Computed values

Crystal, Space group, Case, Theory, Remark, Result
Sr5MgSe4S2, #12, -, r2SCAN, -, mean electronic relative permittivity 4.743; long-wavelength refractive index (mean over directions) 2.178
Mg3HgTe4, P-43m, -, SCAN+rVV10, -, volume 33 Å³ per atom
ordered Sn0.1Ge0.3Si0.6, #119, -3% uniaxial deformation along [110], r2SCAN, -, lattice constant a 3.927 Å; lattice constant c 28.36 Å; density 3.837 g/cm³; mean distance to the nearest neighbour 2.400 Å; shortest distance from Sn to its first shell of neighbours 2.543 Å; longest distance from Sn to its first shell of neighbours 2.543 Å
In4NP3, P-4m2, -, SevenNet-l3i5+D3(BJ) (machine-learned potential), -, formation energy -0.1 eV per atom
SrAgO2, #65, -, MACE-MPA-0 (machine-learned potential), -, formation energy -1.6 eV per atom
Y6Zn3AlGa2, #71, +2.4% uniaxial deformation along [001], PBEsol, -, lowest optical phonon at the zone centre (negative if imaginary) 55.20 cm⁻¹
MgTiCuZn, F-43m, -, r2SCAN, -, formation energy -0.1 eV per atom
BaMgAlSn2, I-4m2, +1.5% shear strain between [001] and [100], PET-MAD-S 1.6 (machine-learned potential), -, lowest optical phonon at the zone centre (negative if imaginary) 46.99 cm⁻¹
AgAlTe2, #122, -1.6% biaxial strain parallel to (110), r2SCAN, -, static dielectric constant 9
Mg6S5Te, #8, -, r2SCAN, without LO-TO splitting, highest zone-center phonon 382 cm⁻¹
Cd3Hg2Te5, R3m, -, PET-MAD-S 1.6+D3(BJ) (machine-learned potential), -, formation energy -0.4 eV per atom
AlAsSiSe, #156, -, r²SCAN+D3(BJ), -, lowest optical phonon at the zone centre (negative if imaginary) 69.83 cm⁻¹